First-principles data

The (100) surface of YB2C (Pbam) (10.0 Å film) was studied in r2SCAN+D3(BJ), where its surface energy σ equals 2.75 J/m^2.

A (100) slab of monoclinic Zr4Zn2S (C2/m, #12) (13.3-Å-thick slab) was studied in r2SCAN, where its surface energy σ equals 1.93 J/m^2.

Within WC, a (010) slab of orthorhombic Te (P212121, #19) (4.2-Å-thick slab) (remark: doubtful: it includes the strain energy of another functional's geometry) is found to have a surface energy σ of 0.13 J/m^2.

A (11-20) slab of trigonal Ge3Si2C (P3m1, #156) (3.7-Å-thick slab) was studied in r2SCAN (remark: doubtful: it includes the strain energy of another functional's geometry), where its surface energy σ equals 0.75 J/m^2.

Within r2SCAN+rVV10, a (110) slab of monoclinic Ba2Al (C2/m, #12) (8.8-Å-thick slab) (remark: doubtful: it includes the strain energy of another functional's geometry) is found to have a surface energy σ of 0.37 J/m^2.

Within r2SCAN, a (101) slab of tetragonal PdIn4 (P4/nbm, #125) (4.3-Å-thick slab) (remark: doubtful: it includes the strain energy of another functional's geometry) is found to have a surface energy σ of 0.60 J/m^2.

Within PET-MAD-S 1.6 (machine-learned potential), a (110) slab of tetragonal Ag9Cu (P4/m, #83) (4.5-Å-thick slab) is found to have a surface energy σ of 1.17 J/m^2.

A (11-20) slab of trigonal Nb3MoAl2C2 (P3m1, #156) (6.1-Å-thick slab) was studied in PET-OMat-S (machine-learned potential), where its surface energy σ equals 2.42 J/m^2.